First-principles data

When BaAg2Bi2(100) surface (No. 129) (film thickness 4.9 Å) is calculated with r2SCAN+SOC (remark: doubtful: it includes the strain energy of another functional's geometry), the surface energy is 0.52 J/m2. We ran rev-vdW-DF2 on the (001) surface of ZrCrB (P4/nmm) (13.4 Å film) (remark: doubtful: it includes the strain energy of another functional's geometry) and found that its surface energy is 2.02 J/m2. We ran GGA-PBEsol on Rh3In4(0001) surface (No. 166) (film thickness 14.5 Å) and found that its surface energy is 1.10 J/m2. When TiTaNbRu3(110) surface (No. 99) (film thickness 8.6 Å) is calculated with r2SCAN+SOC (remark: doubtful: it includes the strain energy of another functional's geometry), the surface energy is 2.52 J/m2. When BaYAg2(110) surface (No. 123) (film thickness 8.0 Å) is calculated with MS-PBEl (remark: doubtful: it includes the strain energy of another functional's geometry), the surface energy is 0.61 J/m2. When Mg3Pt7(100) surface (No. 12) (film thickness 13.9 Å) is calculated with HSE (remark: doubtful: it includes the strain energy of another functional's geometry), the surface energy is 1.52 J/m2. When MoPt4(100) surface (No. 87) (film thickness 9.3 Å) is calculated with r²SCAN, the surface energy is 2.63 J/m2. We ran rigid-ion Morse (force field) on K2NiF4-type dibarium stannate(100) surface (film thickness 6.2 Å) and found that its surface energy is 1.16 J/m2. When CdZn3Se2Te2(11-20) surface (No. 156) (film thickness 6.3 Å) is calculated with HISS (remark: doubtful: it includes the strain energy of another functional's geometry), the surface energy is 0.24 J/m2. When Ba6PN2(010) surface (No. 12) (film thickness 8.2 Å) is calculated with HSE (remark: doubtful: it includes the strain energy of another functional's geometry), the surface energy is 0.22 J/m2. We ran r2SCAN+SOC on Mg2HgZn2Se5(100) surface (No. 119) (film thickness 8.3 Å) (remark: doubtful: it includes the strain energy of another functional's geometry) and found that its surface energy is 0.40 J/m2. We ran r2SCAN+D3(BJ) on KAs(001) surface (No. 19) (film thickness 11.5 Å) and found that its surface energy is 0.34 J/m2.